Calculated properties

Within harmonic transition-state theory on optB88-vdW//rev-vdW-DF2, the elementary step CH₂CC* + O* → CHCC* + OH* on Ru(0001) (remark: the same calculation in rev-vdW-DF2 missed its lab check on barriers) is found to have a log10 of the forward reaction rate per site in s⁻¹ at unit coverages and 200 °C of -4.2, a log10 of the forward reaction rate per site in s⁻¹ at unit coverages and 300 °C of -1.1, a log10 of the forward reaction rate per site in s⁻¹ at unit coverages and 400 °C of 1.0 and a common logarithm of the rate constant of the back reaction in s⁻¹ per site, at 300 °C and unit coverages of 5.0.
An F atom (in F2N; bonded to N; one of 2 alike) of reacted NF3 (split into CH3F2N (with CH3 from the slab, with no bond to the surface) and F (on Si)) on amorphous SiO₂ surface with Si-CH₃ species at an areal density of 4.1 nm⁻² (coverage 0.69 × 10¹⁴ cm⁻²) was studied in HSE06 ΔSCF on r²SCAN+rVV10 geometries (remark: its lab check passed, but had no case like this; one small patch, and a learned potential made the glass; other products may be lower), where its BE(F 1s) relative to E_vac of the surface prior to adsorption (single-line experimental calibration) equals 692.49 eV.
Within DD-PBE0, O at an interstitial site in amorphous Ga-Zn oxide (Ga:Zn = 1:5 at. ratio) (site where the 0 charge state forms a peroxide anion, each O coordinated to two Zn, at 1.94 and 2.00 Å for one O and 1.96 and 1.97 Å for the other) (remark: a learned potential made the glass; not checked against measurements, and a related check on crystals missed; a single hole may be bound too weakly; one site in one model) is found to have a trap depth Ec − Et (0/1−) of 1.27 eV, a trap depth Ec − Et (1−/2−) of 1.91 eV, a trap level Et − Ev (0/1−) of 2.38 eV and a trap level Et − Ev (1−/2−) of 1.74 eV.
Within rev-vdW-DF2//r²SCAN+rVV10, the reaction Cl(surface) + HF(g) → F(surface) + HCl(g) on Si₀.₅Ge₀.₅(100)(2×1) with one Cl per dimer atom, after Cl-to-F exchange of 3.3 Cl/nm² (lateral cell area of 1.23 nm²) (remark: r2SCAN+rVV10 missed its lab check on metals; one random arrangement of the alloy) is found to have an avg. reaction energy, zero to current coverage of -0.13 eV and an avg. reaction energy, initial coverage 1.6 nm⁻², final coverage as stated of -0.13 eV.
an extra Ir atom in organosilicate glass (SiCOH) with two methyl groups to three Si (mean over cells' lowest sites) was studied in DD-PBE0 on r²SCAN geometries (remark: not checked against measurements; the glass is a bond-switching model; this method may prefer other sites), where its trap level Et − Ev (2+/1+) equals 2.37 eV.
the reaction cyclo[CH2CH2CH2CH2CHCH]* → cyclo[CH2CH2CH2CHCHCH]* + H* on Si-terminated C49-TiSi2(021) (axes a < c < b) was studied in harmonic transition-state theory on optB88-vdW//rev-vdW-DF2 (remark: the same calculation in rev-vdW-DF2 missed its lab check on barriers; the surface itself rearranges), where its common logarithm of the rate constant of the back reaction in s⁻¹ per site, at 300 °C and unit coverages equals 6.1.
fluorinated α-Al₂O₃ (0001) surface with 15.3 bridging F/nm², after uptake of 5.8 HF/nm² (lateral cell area of 1.37 nm²) was studied in r²SCAN+rVV10 (remark: a rebuilt layer, which a real surface needn't reach), where its average Bader charge on added F atoms coordinated to 1 H equals -0.76 e and its mean F-H bond distance for added F coordinated to 1 H equals 0.957 Å.
C₃H₆ → C₂H₃ + CH₃ (gas phase) (parent molecule: propene) was studied in r²SCAN-D4//ωB97X-D3(BJ) (remark: not checked against measurements), where its ΔE_diss(0 K) equals 3.95 eV.